Q: What does rVV10 give for a sheet of In1 Sb1 Sn2 Te5 (Cmc21) (2L) (remark: doubtful)?
A: The directionally averaged hole effective mass (harmonic mean) is 0.180 mₑ.

Task: estimate the DSH result for Sb2InSe4Cl (P-1).
Answer: calculated band gap Eg 1.60 eV

Task: estimate the GGA-PBEsol result for Br1 Cl5 Pd1 Tl2 (I4mm).
Answer: incompressibility 21 GPa

Task: estimate the r²SCAN result for tellurium incorporated on the bismuth sublattice (TeBi) in Ba5 Bi2 O2 (C2/m) (1 of 8 replaced).
Answer: a-axis length 14.32 Å, cell length b 5.581 Å, cell length c 8.138 Å and lattice volume change on a per-atom basis -0.758 %